Simulation summary

Q: What does LDA give for a thin film exposing the (001) face of Ba₂SnO₄ (ca. 13 Å thick, outermost barium exchanged for strontium)?
A: The CBM depth below vacuum is 2.03 eV.

Task: estimate the GGA-PBE result for the neutral Snᵢ defect in Sn₃PtSe₈ (space group P-3m1) (36-atom cell, μi = μi(pure element)) (remark: doubtful: it includes the strain energy of another functional's geometry).
Answer: E_form 0.50 eV

Q: What does GGA-PBE give for Li substituting for Zn in Zn4SnSiO8 (space group I-4) (1 in 8)?
A: The total spin magnetic moment of the cell is 1 Bohr magnetons and the highest spin magnetic moment among all atomic sites is 0.124 Bohr magnetons.

Task: estimate the PBE0@PBE result for Cs₃BrI₂ (space group Cmmm).
Answer: calculated E_gap 5.66 eV

Task: estimate the r²SCAN result for FeCo8S8 (space group Fm-3m) (remark: doubtful: it includes the strain energy of another functional's geometry).
Answer: formation energy from the elements -0.43 eV atom⁻¹

Q: What does PW91 give for the BeZnO₂(11-20) surface (space group P3m1) (slab thickness = 8.9 Å) (remark: doubtful: it includes the strain energy of another functional's geometry)?
A: The surface formation energy is 0.76 J/m^2.

Q: What does HSE06@PBE give for Ga₃AlP₃As (space group Cm)?
A: The calculated E_gap is 2.08 eV.

Task: estimate the r²SCAN result for the (11-20) surface of LiFeSSe (space group P3m1) (7.0 Å film) (remark: doubtful).
Answer: surface formation energy 0.04 J/m^2

Q: What does LDA give for the Mo₂N(11-20) surface (space group R-3m) (slab thickness = 4.4 Å)?
A: The D(E) averaged from about 0.2 eV below to about 0.2 eV above EF is 0.788 states/eV per atom.

Q: What does GGA-PBEsol give for normal spinel CoGa₂O₄?
A: The highest spin magnetic moment among all atomic sites is 2.445 Bohr magnetons.

Task: estimate the SevenNet-l3i5 (machine-learned potential) result for Cd₂Sn₂Hg₄Te₇S (space group I4/mmm).
Answer: mean atomic volume 29.1 A^3/atom

Task: estimate the PBE+D3(BJ) result for a free-standing 2D crystal of ordered W₀.₅Mo₀.₅S₂ (space group Cm) (1-layer).
Answer: energy of cleavage 0.54 J/m^2

Q: What does rSCAN give for ordered PbS₀.₈Se₀.₂ (space group C2/m)?
A: The calculated Eg^dir is 0.723 eV.

Task: estimate the HSE result for the antifluorite Li₂Se(111) surface (slab thickness = 6.9 Å).
Answer: E_vac − E_VBM 5.28 eV

Task: estimate the PET-OMAD-S (machine-learned potential) result for AlBNP (space group P3m1).
Answer: mean atomic volume 11.4 A^3/atom

Q: What does MACE-MPA-0 (machine-learned potential) give for the rock-salt ZrN(001) surface (space group Fm-3m) (slab thickness = 11.5 Å)?
A: The surface formation energy is 1.40 J/m^2.